Compound  Symmetry  Method  Remark  Bulk-to-shear modulus ratio  Longitudinal sound velocity [km s⁻¹]  Speed of sound (transverse waves) [km s⁻¹]  Average acoustic velocity [km s⁻¹]  θ<sub>D</sub> [K]  Glass limit of κ<sub>lat</sub> [W/m-K]
AuNY$_3$  Cmcm  r2SCAN meta-GGA  metallic, and in good metals electrons carry most of the heat  2.23  4.50  2.38  2.66  285  0.67
Pd<sub>6</sub>In<sub>2</sub>P  P-62m  r2SCAN meta-GGA  metallic, and in good metals electrons carry most of the heat  3.51  4.47  2.03  2.29  271  0.75